Computed values

Co$_2$LaZn$_2$ (C2/m) by DFT (r2SCAN) -> nearest neighbours (Co–Co) 2.26 Å, nearest neighbours (Co–Zn) 2.46 Å, nearest neighbours (La–Co) 2.80 Å
Ni20Sn3B6 (Fm-3m) by DFT (r2SCAN) -> electrons per atom (filled shells, B 2p) 2.8, band centre from the Fermi level (filled shells, B 2p) -4.72 eV